Formula  Space group  System  Theory  Remark  Result
Si  Fd-3m, #227  30° Shockley partial dislocation with an Ar interstitial, Burgers vector 1/6⟨112⟩, line along ⟨110⟩, glide plane (111), core structure: glide set, with its core atoms paired along the line, one defect per 15.4 Å of line  HSE06 on r²SCAN geometries  the same calculation in r2SCAN missed its lab check  binding energy to the dislocation (positive = attractive) at a Fermi level 0.16 eV above the VBM 3.90 eV; binding energy to the dislocation (positive = attractive) at a Fermi level 1.11 eV above the VBM 4.03 eV
SiC  P63mc, #186  B_Si at the Si core of the vacancy-type Frank partial dislocation, 4H polytype, b = 1/4[0001], line direction ⟨11-20⟩, fault plane (0001), lowest-energy core found, one defect every 12.3 Å along the line  DFT-r2SCAN  this method missed its lab check in Si  binding energy to the dislocation (positive = attractive) at a Fermi level 0.57 eV above the VBM 2.57 eV; binding energy to the dislocation (positive = attractive) at a Fermi level 1.74 eV above the VBM 1.08 eV